DFT results

Formula & System & Functional & Remark & Si-29 contact hyperfine constant [MHz] & b(²⁹Si) (A∥ = a + 2b) [MHz] \\
\hline
3C-SiC & substitutional vanadium impurity at the Si site, 3C polytype, charge -1, spin 1, about Td symmetry, nucleus: Si with 4 C at 1.85 to 1.90 Å, 3.09 Å from the atom with the most spin, mean of 12 alike & PBEsol on HSE06 geometries & not a gapped ground state in this method; the isotropic part lacks core polarization & -9.99 & -0.42 \\